Simulation summary

At the DFT (PBEsol) level, In3GaAl2N6 (space group P3m1) (-1.2% biaxial strain in the (0001) plane) shows a calculated band gap of 0.39 eV.

At the DFT (PBEsol) level, BeZn3O4 (space group I-42m) (at 7.5 GPa) shows a calculated band gap of 1.68 eV.

At the HSE06 hybrid DFT level, K2PtSeS (space group C2/c) shows a calculated band gap of 2.15 eV.

At the DD-r²SCANH+SOC level, In2AlGa3As4P2 (space group Cm) shows a calculated band gap of 0.95 eV.

At the HLE16 level, Hg2SiTe4 (space group I-42m) shows a calculated band gap of 1.17 eV.

At the r2SCAN meta-GGA level, chlorine (Cl) (space group Cmce) shows a calculated band gap of 2.99 eV.

At the HSE06 hybrid DFT level, ordered Mg0.5Hg0.5Te (space group I-42d) shows a calculated band gap of 1.58 eV.

At the HSE06 hybrid DFT level, PdNiSn2 (space group P4/mmm) shows a calculated band gap of 0.00 eV.

According to evGW0@r²SCAN, 1:2 ordered perovskite barium calcium tantalate has a calculated band gap of 5.32 eV.

At the evGW0@r²SCAN level, Mg5SSeTe3 (space group R3m) shows a calculated band gap of 3.24 eV.

According to HSE06 hybrid DFT, TiW6Ga (space group Amm2) has a calculated band gap of 0.00 eV.

According to HSE06 hybrid DFT, ScPd4Au (space group F-43m) has a calculated band gap of 0.00 eV.

According to HSE06 hybrid DFT, rhodium aluminide (RhAl) (space group Cmme) has a calculated band gap of 0.00 eV.

At the r2SCAN meta-GGA level, AlN (space group F-43m) (+2% biaxial strain in the (001) plane) shows a calculated band gap of 3.70 eV. In the lab, unstrained AlN (zinc blende, F-43m) shows a band gap of 5.34 eV (indirect).

At the HSE06 hybrid DFT level, cubic perovskite potassium tantalate (started as P4mm) shows a calculated band gap of 3.52 eV. In experiments on it, the band gap is 3.6 eV (perovskite).

At the LDA+SOC level, zinc silicon arsenide (ZnSiAs2) (space group R3m) (at 3 GPa) shows a calculated band gap of 0.00 eV. As measured, ZnSiAs2 (chalcopyrite, I-42d) at ambient pressure has a band gap of 1.74 eV (300 K).

At the HSE12s+SOC level, Ag3CuAl2 (space group P3m1) shows a calculated band gap of 0.00 eV.

According to HSE06 hybrid DFT, Cu2HgZrSe2Te2 (space group Fmm2) (+2% biaxial strain in the (100) plane) has a calculated band gap of 1.05 eV.

According to HSE03, Sc2Co (space group I4/mcm) has a calculated band gap of 0.00 eV.

According to HSE06 hybrid DFT, TiNiAl (space group P63/mmc) has a calculated band gap of 0.00 eV.

According to WC, Pd4Au (space group C2/m) has a calculated band gap of 0.00 eV.

At the HSE06 hybrid DFT level, Mg2Hg5Te7 (space group R3m) shows a calculated band gap of 0.36 eV.

According to rVV10, SrAuO2 (space group C2/m) has a calculated band gap of 1.33 eV.

At the HSE06+D3 level, BS (space group P-3m1) shows a calculated band gap of 3.18 eV. Experimentally, BS (rhombohedral (r-BS), R-3m) has an optical gap of 3.1 eV (powder, absorption onset at 400 nm, p-type, UV-vis absorption).